{"compound": "Pt5Ag3", "space_group": "Cm", "system": "neutral Pt vacancy (site 1 of 3), 32-atom cell", "method": "HSE06 hybrid DFT", "density of electronic states g(E) within roughly 0.4 eV on either side of the Fermi level [states/eV per atom]": 0.545}
{"compound": "Fe3Co4Pt", "space_group": "I4/mmm", "system": "neutral Co vacancy, 32-atom cell", "method": "DFT (PBEsol)", "density of electronic states g(E) within roughly 0.4 eV on either side of the Fermi level [states/eV per atom]": 0.850, "spin polarization near the Fermi level [%]": -46.37, "total spin magnetic moment of the cell [μB]": 59.55, "maximum local spin moment [μB]": 2.926}
{"compound": "In3GaTe3Se", "space_group": "P1", "method": "r2SCAN meta-GGA", "density of electronic states g(E) within roughly 0.4 eV on either side of the Fermi level [states/eV per atom]": 0.381}
{"compound": "Y2Au2Pb", "space_group": "P42/mnm", "system": "Sn substituting for Pb, 1 in 8", "method": "r2SCAN meta-GGA", "density of electronic states g(E) within roughly 0.4 eV on either side of the Fermi level [states/eV per atom]": 0.441}
{"compound": "hexagonal Ni3Sn", "system": "Lu substitutional on Sn (Lu_Sn), 1 in 6", "method": "DFT (PBEsol)", "density of electronic states g(E) within roughly 0.4 eV on either side of the Fermi level [states/eV per atom]": 0.854}
{"compound": "In5Bi2Te", "space_group": "Fmm2", "system": "neutral Te vacancy defect (Vac_Te), 32-atom cell", "method": "DFT (PBEsol)", "density of electronic states g(E) within roughly 0.4 eV on either side of the Fermi level [states/eV per atom]": 0.476}
{"compound": "YScAgCu", "space_group": "P4mm", "system": "neutral Sc vacancy defect (Vac_Sc), 32-atom cell", "method": "DFT (PBEsol)", "density of electronic states g(E) within roughly 0.4 eV on either side of the Fermi level [states/eV per atom]": 0.810}
{"compound": "Sr3Zn2Al7", "space_group": "C2/m", "method": "optB88-vdW", "density of electronic states g(E) within roughly 0.4 eV on either side of the Fermi level [states/eV per atom]": 0.362}
{"compound": "RhCo7", "space_group": "P-6m2", "system": "Al substituting for Co (site 1 of 3), 1 in 21", "method": "HSE06 hybrid DFT", "density of electronic states g(E) within roughly 0.4 eV on either side of the Fermi level [states/eV per atom]": 0.363, "spin polarization near the Fermi level [%]": -37.85, "total spin magnetic moment of the cell [μB]": 42.49, "maximum local spin moment [μB]": 2.183}
{"compound": "Ta6WMo", "space_group": "I4/mmm", "method": "r2SCAN meta-GGA", "density of electronic states g(E) within roughly 0.4 eV on either side of the Fermi level [states/eV per atom]": 1.045}
{"compound": "LaYNi4Ga2", "space_group": "P-6m2", "system": "Zn substitutional on Ni (Zn_Ni) (next to 3 Ga, 1 La, 3 Ni and 3 Y), 1 in 16", "method": "TM", "density of electronic states g(E) within roughly 0.4 eV on either side of the Fermi level [states/eV per atom]": 0.668}
{"compound": "Ca2MgNi2", "space_group": "C2/m", "method": "AM05", "density of electronic states g(E) within roughly 0.4 eV on either side of the Fermi level [states/eV per atom]": 0.494}